DFT results

The (110) surface of VFe [Fd-3m] (no spin) was studied in DFT-r2SCAN, where its workfunction equals 4.8 eV.
Within DFT-r2SCAN, Ge7F16 [Cc] is found to have a volume of 15 Å³/atom.
ordered Ge$_{0.125}$Si$_{0.875}$ [P-43m] was studied in DFT-r2SCAN, where its crystal density equals 2.73 g/cm^3, its formation energy with respect to competing phases equals 4 meV atom⁻¹ and its cohesive energy per atom equals 4.57 eV atom⁻¹.
Within DFT-r2SCAN, HfTiN [P4/nmm] is found to have an E$_{form}$ of -1.3 eV atom⁻¹.